Calculated properties

Compound & Space group & System & Method & Remark & net spin moment [Bohr magnetons per atom] & measured \\
\hline
FeO$_{6}$Sr$_{2}$Ti & Fm-3m, #225 & ε_[110] = -1.5%, uniaxial & r2SCAN & doubtful: the run may have ended in a false, metastable or unconverged electronic or spin state & 0.27 & - \\
CoFe & R-3m & - & PBEsol & - & 2.01 & CoFe (CuZn type, Pm-3m): saturation moment per atom 2.35 μB (0 K, ordered state) \\
CrNbO$_{10}$S$_{2}$ & P4, #75 & ε_[100] = +3%, uniaxial & PBEsol & - & 0.19 & - \\
F$_{3}$MnNaO & P2$_{1}$, #4 & - & PBE+U & - & 0.50 & - \\
MnNa$_{2}$O$_{3}$ & C2/m, #12 & - & PBE & not the ground state & 0.50 & - \\
KLaMoO4 & I4mm & - & PBEsol & - & 0.20 & - \\
Co9Cu5 & P3m1 & -2.4% biaxial strain in the (0001) plane, other dimensions held & PBEsol & - & 0.98 & - \\
O$_{4}$TaTi & Cmmm, #65 & - & PBEsol & - & 0.10 & - \\
MnSSe & - & 2D slab & MS2 & - & 0.99 & - \\
Co3FeSi4 & R3 & - & LDA & - & 0.00 & - \\
Co$_{2}$KO$_{4}$Rb$_{2}$ & Fdd2, #43 & - & PBE+U & - & 0.11 & - \\
CoNi2Al & R-3m & on the lattice of CoCu2Al & PBE & - & 0.60 & - \\
MgNiO2 & P3m1 & - & AM05 & - & 0.50 & - \\
CoF$_{6}$Hg$_{2}$ & Pnnm, #58 & - & PBE+U & - & 0.33 & - \\
F$_{7}$Fe$_{2}$Tl$_{2}$ & Imma, #74 & - & PBE+U & - & 0.09 & - \\
As$_{4}$Ni$_{3}$O$_{14}$ & P-1, #2 & - & PBE+U & - & 0.29 & - \\
manganotapiolite (MnO$_{6}$Ta$_{2}$) & - & at the lattice parameters of MgTa$_{2}$O$_{6}$ & PBE & - & 0.56 & - \\
IrNa$_{4}$O$_{6}$Ru & C2, #5 & P = 4 GPa & PBEsol & - & 0.25 & - \\
CrO$_{4}$Os & C2/m, #12 & - & PBE+U & - & 0.32 & - \\
AgLi$_{3}$Ni$_{3}$O$_{8}$ & R-3m, #166 & P = 5 GPa & PBEsol & - & 0.18 & - \\
IrNiO$_{6}$Sr$_{2}$ & I4/m, #87 & - & r2SCAN & - & 0.00 & - \\
MgMn$_{4}$O$_{8}$ & R-3m, #166 & AFM stacking of FM (11-20) layers & PBEsol & - & 0.13 & - \\
MnSiN2 & Pna21 & +1% biaxial strain in the (010) plane & RPBE & - & 0.00 & - \\
Li2VTe2 & P-4m2 & - & PBE & - & 0.60 & - \\